Computed values

crystal	system	functional	remark	vibrational frequency of S in the fixed host (lowest of three modes) [cm⁻¹]	vibrational frequency of S in the fixed host (middle of three modes) [cm⁻¹]	vibrational frequency of S in the fixed host (highest of three modes) [cm⁻¹]
additional S atom in a-W<sub>2</sub>N	in one cell, at the highest saddle of the easiest endless path, with nearby atoms W 2.29, W 2.35, W 2.38, W 2.40, W 2.40, N 2.48, N 2.59 Å away	r2SCAN	a learned potential made the glass; no mode is imaginary here, as the unstable one also moves the host	290	387	482
subsurface interstitial S under the Ni/Si-terminated NiSi(010) surface	axes b < a < c, 1.7 S atoms/nm², most stable site up to 2.15 Å deep	rev-vdW-DF2	metastable, as a structure with a displaced host atom lies over 1 eV lower	267	283	419
additional S atom in a-TiN	in one cell, at the highest saddle of the easiest endless path, with nearby atoms N 1.66, Ti 2.29, Ti 2.35, Ti 2.47, Ti 2.82 Å away	r2SCAN	a learned potential made the glass; no mode is imaginary here, as the unstable one also moves the host	229	336	540